compound	space group	system	theory	remark	result
ordered Ta<sub>0.5</sub>Nb<sub>0.5</sub>	Cmmm, #65	-	PET-MAD-S 1.6 (machine-learned potential)	-	volume 18.2 Å³ per atom
MgGeO<sub>3</sub>	R32, #155	Ge<sub>Mg</sub><sup>×</sup>, 40-atom cell, chemical potentials of the pure elements	DFT-LDA	doubtful: it includes the strain energy of another functional's geometry	defect formation energy 4.60 eV
MoSeTe	Pmn2<sub>1</sub>, #31	ultrathin sheet, layer count 1	DFT-LDA	-	density of states within about 0.2 eV of the Fermi level 0.241 states/eV per atom
ordered WS<sub>0.5</sub>Se<sub>1.5</sub>	P3m1, #156	V<sub>W</sub><sup>×</sup> (next to 6 Se), 24-atom cell, chemical potentials of the pure elements	r2SCAN+D3(BJ)	-	defect formation energy 5.10 eV
TaMoS<sub>4</sub>	P-6m2, #187	Ta<sub>Mo</sub><sup>×</sup>, 24-atom cell, chemical potentials of the pure elements	optB88-vdW	doubtful: it includes the strain energy of another functional's geometry	defect formation energy -0.54 eV
Al<sub>3</sub>PAs<sub>2</sub>(100) surface	I-4m2, #119	d<sub>slab</sub> = 7.9 Å	RPBE	-	electron affinity 4.04 eV
Ga<sub>4</sub>InAlAs<sub>6</sub>(010) surface	Cm, #8	d<sub>slab</sub> = 18.2 Å	DFT-LDA	-	ionization potential 5.10 eV
chalcopyrite GaCuS<sub>2</sub>(110) surface	-	d<sub>slab</sub> = 3.8 Å	DFT (PBE)	-	surface energy 0.31 J/m²
FeBi<sub>2</sub>LaO<sub>6</sub>	R3, #146	-	DFT (PBEsol)	doubtful	calculated widest gap near the Fermi level 0.998 eV; calculated gap between filled and empty levels 0.998 eV
Hf<sub>2</sub>Y<sub>2</sub>O<sub>7</sub>(010) surface	C2/m, #12	d<sub>slab</sub> = 14.1 Å	HSE03	-	calculated band gap 4.75 eV
B<sub>2</sub>NP(11-20) surface	R3m, #160	d<sub>slab</sub> = 4.3 Å	DFT-LDA	doubtful	work function 5.80 eV
TiZrHfPb<sub>3</sub>O<sub>9</sub>	P3m1, #156	-	DFT (PBEsol)	-	highest zone-centre vibration of the computed cell 798.0 cm⁻¹; energy of mixing from Pb3Zr2TiO9 and Pb3Hf2TiO9 in the P3m1 structure 0.445 meV/atom; hole mass (harmonic mean over directions) 0.693 m_e